Simulation summary

When Ca2RhGe (Amm2) is calculated with DFT (r2SCAN), the volume is 24 Å³/atom.

When CeFe2TiO6 (No. 14) is calculated with r²SCAN+U, the energy above hull is 136 meV/atom and the density is 5.67 g/cm³.

We ran DFT (r2SCAN) on V4Ru5Zn (No. 123) (remark: metallic, and in good metals electrons carry most of the heat) and found that its bulk over shear modulus is 2.22, its longitudinal sound speed is 6.37 km/s, its transverse sound speed is 3.38 km/s, its mean sound speed is 3.78 km/s, its Debye temperature is 474 K and its minimum lattice thermal conductivity is 1.3 W/(m K).

We ran r²SCAN+rVV10 shifted to the HSE06 gap on K4SI2 (No. 139) and found that its calculated onset above band gap is 0.14 eV, its onset of direct absorption at 10 per μm is 5.09 eV, its direct absorption at 589 nm is 0.00 per μm and its efficiency of an ideal solar cell 0.5 μm thick by direct absorption is 9.0 %.

We ran r²SCAN+rVV10 on Na2ScInBr6 (R3) and found that its distance to the next valence band is 1.26 eV.

We ran r²SCAN+rVV10 on Ca3AlAs3 (No. 64) and found that its electrons per atom (filled shells, Al 3p) is 2.0, its electrons per atom (filled shells, As 4s) is 1.6, its band centre from the valence band top (filled shells, As 4s) is -9.90 eV, its electrons per atom (filled shells, As 4p) is 4.6 and its band centre from the valence band top (filled shells, As 4p) is -1.62 eV.

When Ga2SiO4F2 (Pnma) is calculated with DFT (r2SCAN), the hole mass (along c) is 2.0 m_e, the hole mass (along a) is 2.8 m_e and the hole mass (along b) is 7.3 m_e.

We ran DFT (r2SCAN) on RhPdZn2 (P4/mmm) and found that its permittivity at 633 nm (ε1) is -4.5 and its permittivity at 633 nm (ε2) is 19.